We ran harmonic transition-state theory on optB88-vdW//rev-vdW-DF2 on the dissociation of adsorbed WOF4 into adsorbed WF4 and O on W-covered, Si-terminated tetragonal WSi2(112) (18.5 W nm⁻²) (1.24 nm² of surface per periodic cell) (remark: the same calculation in rev-vdW-DF2 missed its lab check on clean surfaces' barriers; the barrier may be too high, as the path starts above the reactants' lowest state; the surface itself rearranges; the layer is metastable; may be too fast, as any rise to the separated fragments isn't counted; further bonds break past the saddle) and found that its log10 γ at 300 °C, γ = reaction probability per gas-surface collision is 0.0. We ran harmonic transition-state theory on RPBE//rev-vdW-DF2 on the reaction Ru(dmpd)2* → Ru(dmpd)* + dmpd* on Ru(10-15) precovered with 5.9 NH per nm² (1.69 nm² cell, dmpd: 2,4-dimethylpentadienyl) (remark: the layer rearranges into a higher form than its reference, and a lower one may exist; the search may have missed a lower arrangement of the layer; may be too fast, as any rise to the separated fragments isn't counted; DFT didn't follow the whole path) and found that its log10(reaction probability per collision from the gas) at 300 °C, site blocking by the layer ignored is -20.7. When the reaction Rh(cod)(Cp)* → Rh(cyclo[CCH2CH2CHCHCH2CH2CH])(Cp)* + H* on Rh(211) precovered with 1.1 (Cp) per nm² (1.78 nm² cell, cod: 1,5-cyclooctadiene) is calculated with harmonic transition-state theory on optB88-vdW//rev-vdW-DF2 (remark: the same calculation in rev-vdW-DF2 missed its lab check on clean surfaces' barriers; may be too fast, as any rise to the separated fragments isn't counted), the log10(reaction probability per collision from the gas) at 300 °C, site blocking by the layer ignored is 0.0. When Mo(CH2CHCHCH2)3* dissociation to Mo(CH2CHCHCH2)2(CH2CHCHCH)* + H* on O/Mo(110) with 11.4 O atoms/nm² (1.75 nm² of surface per periodic cell) is calculated with harmonic transition-state theory on RPBE//rev-vdW-DF2 (remark: the layer has a lower arrangement that the search missed; a lower path may have been missed; any barrier to entering the layer is left out; may be too fast, as any rise to the separated fragments isn't counted), the log10(reaction probability per collision from the gas) at 300 °C, site blocking by the layer ignored is -10.0. When CH3CH2I* decomposition to CH2CH2I* + H* over Ir(111) in the presence of coadsorbed ethylcyclopentadienyl (EtCp) at 1.9 nm⁻² (1.61 nm² of surface per periodic cell) is calculated with harmonic transition-state theory on optB88-vdW//rev-vdW-DF2 (remark: the same calculation in rev-vdW-DF2 missed its lab check on clean surfaces' barriers; any barrier to entering the layer is left out; further bonds break past the saddle), the log10(reaction probability per collision from the gas) at 300 °C, site blocking by the layer ignored is 0.0. When the reaction Co(acac)3* → Co(CH3C(O)CHC(CH2)O)(acac)2* + H* on Co/Si-terminated CoSi(100) precovered with 3.8 I per nm² (1.56 nm² cell, acac: acetylacetonate) is calculated with harmonic transition-state theory on optB88-vdW//rev-vdW-DF2 (remark: the same calculation in rev-vdW-DF2 missed its lab check on clean surfaces' barriers; the search may have missed a lower arrangement of the layer; any barrier to entering the layer is left out; may be too fast, as any rise to the separated fragments isn't counted), the log10(reaction probability per collision from the gas) at 300 °C, site blocking by the layer ignored is -5.9. When the reaction TiI4* → TiI3* + I* on Al-terminated γ-TiAl(110) precovered with 17.5 Al per nm² (1.37 nm² of surface per periodic cell) is calculated with harmonic transition-state theory on optB88-vdW//rev-vdW-DF2 (remark: the same calculation in rev-vdW-DF2 missed its lab check on clean surfaces' barriers; may be too fast, as any rise to the separated fragments isn't counted; DFT didn't follow the whole path), the log10 γ at 300 °C, γ = reaction probability per gas-surface collision is 0.0. When the reaction Ni(CH2CHCH2)(Cp)* → Ni(CH2CHCH)(Cp)* + H* on Ni-terminated δ-Ni2Si(100) (axes b < a < c) precovered with 1.9 CH2CHCH2 per nm² (1.05 nm² of surface per periodic cell) is calculated with harmonic transition-state theory on r2SCAN+rVV10//rev-vdW-DF2 (remark: the same calculation in rev-vdW-DF2 missed its lab check on clean surfaces' barriers; the layer rearranges into a higher form than its reference, and a lower one may exist; may be too fast, as any rise to the separated fragments isn't counted), the log10(reaction probability per collision from the gas) at 300 °C, site blocking by the layer ignored is 0.0. We ran harmonic transition-state theory on optB88-vdW//rev-vdW-DF2 on the dissociation of adsorbed Al(C2H5)3 into adsorbed Al(C2H5)2 and C2H5 on Al-terminated Al3Ti(110) with 10.0 preadsorbed Cl atoms per nm² (1.4 nm² of surface per periodic cell) (remark: the same calculation in rev-vdW-DF2 missed its lab check on clean surfaces' barriers; the layer has a lower arrangement that the search missed; the surface itself rearranges; may include a further rebuilding of the surface; no saddle was found on the path; may be too fast, as any rise to the separated fragments isn't counted) and found that its log10(reaction probability per collision from the gas) at 300 °C, site blocking by the layer ignored is -0.3. We ran harmonic transition-state theory on RPBE//rev-vdW-DF2 on the reaction Ni(acac)2* → Ni(CH3C(O)CHC(CH2)O)(acac)* + H* on Ni/Si-terminated NiSi(111) precovered with 5.2 Cl per nm² (1.54 nm² cell, acac: acetylacetonate) (remark: the layer rearranges into a higher form than its reference, and a lower one may exist; the search may have missed a lower arrangement of the layer; any barrier to entering the layer is left out; may be too fast, as any rise to the separated fragments isn't counted) and found that its log10(reaction probability per collision from the gas) at 300 °C, site blocking by the layer ignored is -35.0. When the reaction SiH2Cl2* → SiH2Cl* + Cl* on Si-terminated NiSi2(111) precovered with 8.7 Cl per nm² (1.15 nm² cell) is calculated with harmonic transition-state theory on r2SCAN+rVV10//rev-vdW-DF2 (remark: the same calculation in rev-vdW-DF2 missed its lab check on clean surfaces' barriers; the barrier may be too high, as the path starts above the reactants' lowest state; the surface itself rearranges; the layer rearranges into a higher form than its reference, and a lower one may exist), the log10(reaction probability per collision from the gas) at 300 °C, site blocking by the layer ignored is -31.8. We ran harmonic transition-state theory on rev-vdW-DF2 on the reaction Al(C2H5)3* → Al(C2H5)2* + C2H5* on Al/Ni-terminated NiAl(110) precovered with 3.0 (EtCp) per nm² (1.64 nm² of surface per periodic cell) (remark: this method missed its lab check on clean surfaces' barriers; may be too fast, as any rise to the separated fragments isn't counted) and found that its log10(reaction probability per collision from the gas) at 300 °C, site blocking by the layer ignored is -12.1. We ran harmonic transition-state theory on rev-vdW-DF2 on the reaction Ti(C6H6)2* → Ti(cyclo[CCHCHCHCHCH])(C6H6)* + H* on Si-terminated C54-TiSi2(111) precovered with 5.5 I per nm² (1.82 nm² of surface per periodic cell) (remark: this method missed its lab check on clean surfaces' barriers; the barrier may be too low, as DFT didn't follow the whole path; any barrier to entering the layer is left out; may be too fast, as any rise to the separated fragments isn't counted) and found that its log10(reaction probability per collision from the gas) at 300 °C, site blocking by the layer ignored is -3.0. When the reaction Al(CH3CH(CH2)CH3)3* → Al(CH3CH(CH2)CH3)2* + CH3CH(CH2)CH3* on Al-terminated θ-CuAl2(001) precovered with 1.1 iPr-amd per nm² (1.83 nm² cell, iPr-amd: N,N'-diisopropylacetamidinate) is calculated with harmonic transition-state theory on RPBE//rev-vdW-DF2 (remark: the layer rearranges into a higher form than its reference, and a lower one may exist; the barrier may be far too high, as the top wasn't joined to the reactant; any barrier to entering the layer is left out; no saddle, as the path falls straight to the products; may be too fast, as any rise to the separated fragments isn't counted), the log10(reaction probability per collision from the gas) at 300 °C, site blocking by the layer ignored is -34.9. When the reaction Si2Cl6* → 2 SiCl3* on Si-terminated NbSi2(10-12) precovered with 6.5 CH3 per nm² (1.53 nm² of surface per periodic cell) is calculated with harmonic transition-state theory on RPBE//rev-vdW-DF2 (remark: the surface itself rearranges; the layer rearranges into a higher form than its reference, and a lower one may exist; may include a further rebuilding of the surface; any barrier to entering the layer is left out; may be too fast, as any rise to the separated fragments isn't counted; further bonds break past the saddle), the log10(reaction probability per collision from the gas) at 300 °C, site blocking by the layer ignored is -38.3. We ran harmonic transition-state theory on optB88-vdW//rev-vdW-DF2 on the HCl* → Cl* + H* elementary step on the (110) facet of Al3Ta (Al termination, 9.3 C/nm² precoverage) (1.4 nm² of surface per periodic cell) (remark: the same calculation in rev-vdW-DF2 missed its lab check on clean surfaces' barriers; the layer has a lower arrangement that the search missed; the barrier may be far too high, as the path may not begin at the reactant's lowest pose; the surface itself rearranges; the layer rearranges into a higher form than its reference, and a lower one may exist; the search may have missed a lower arrangement of the layer; may include a further rebuilding of the surface; any barrier to entering the layer is left out) and found that its log10(reaction probability per collision from the gas) at 300 °C, site blocking by the layer ignored is -2.6. When the reaction IrCl(CO)3* → IrCl(CO)2* + CO* on Si-terminated IrSi(011) (axes b < a < c) precovered with 7.6 Si per nm² (1.57 nm² of surface per periodic cell) is calculated with harmonic transition-state theory on rev-vdW-DF2 (remark: this method missed its lab check on clean surfaces' barriers; only an estimate, as no saddle converged; may be too fast, as any rise to the separated fragments isn't counted), the log10 γ at 300 °C, γ = reaction probability per gas-surface collision is 0.0. When SiH2Cl2* dissociation into SiHCl2* and H* on Si-terminated TaSi2(10-12) with 7.9 preadsorbed Br atoms per nm² (1.53 nm² of surface per periodic cell) is calculated with harmonic transition-state theory on optB88-vdW//rev-vdW-DF2 (remark: the same calculation in rev-vdW-DF2 missed its lab check on clean surfaces' barriers; the layer has a lower arrangement that the search missed; the surface itself rearranges; the layer rearranges into a higher form than its reference, and a lower one may exist; may include a further rebuilding of the surface; the barrier may be far too high, as the top wasn't joined to the reactant; no saddle, as the path falls straight to the products), the log10(reaction probability per collision from the gas) at 300 °C, site blocking by the layer ignored is -17.1. When the reaction SiH3CH3* → SiH2CH3* + H* on Si-terminated CoSi2(111) precovered with 2.7 Me-amd per nm² (1.49 nm² cell, Me-amd: N,N'-dimethylacetamidinate) is calculated with harmonic transition-state theory on r2SCAN+rVV10//rev-vdW-DF2 (remark: the same calculation in rev-vdW-DF2 missed its lab check on clean surfaces' barriers; the layer has a lower arrangement that the search missed; counts from the reactant's rearranged layer; the top may be too high, as its layer is in a higher form than the reactant's), the log10(reaction probability per collision from the gas) at 300 °C, site blocking by the layer ignored is -5.4. We ran harmonic transition-state theory on optB88-vdW//rev-vdW-DF2 on the dissociation of adsorbed Si3H8 into adsorbed SiH3SiHSiH3 and H on I-covered, Si-terminated tetragonal MoSi2(112) (5.6 I nm⁻²) (1.24 nm² of surface per periodic cell) (remark: the same calculation in rev-vdW-DF2 missed its lab check on clean surfaces' barriers; the barrier may be far too high, as the path may not begin at the reactant's lowest pose; the surface itself rearranges; the layer rearranges into a higher form than its reference, and a lower one may exist; the search may have missed a lower arrangement of the layer) and found that its log10(reaction probability per collision from the gas) at 300 °C, site blocking by the layer ignored is -11.5. We ran harmonic transition-state theory on RPBE//rev-vdW-DF2 on the dissociation of adsorbed cyclopentadienylaluminium dichloride into adsorbed AlCl2 and adsorbed cyclopentadienyl on the (110) surface of Al/Ru-terminated RuAl and found that its log10 γ at 300 °C, γ = reaction probability per gas-surface collision is 0.0.